Computed values

the reaction Al(CH3)3* + ZrBr4* → Al(CH3)3Br* + ZrBr3* on Al-terminated D023-ZrAl3(110)
functional: RPBE//rev-vdW-DF2
remark: close to its periodic image, so may depend on the cell's size
activation energy relative to the separately adsorbed reactants: 1.63 eV

oxygen-assisted abstraction CH₃OH* + O* → CH₃O* + OH* on Ru(0001) precovered with 9.8 O per nm², 1.02 nm² cell
functional: optB88-vdW//rev-vdW-DF2
remark: the same calculation in rev-vdW-DF2 missed its lab check on clean surfaces' barriers
activation energy relative to the separately adsorbed reactants: 0.40 eV
transition-state energy relative to the separately adsorbed products: 0.10 eV
ΔETS relative to the clean surface (gas-phase reference for both): 0.45 eV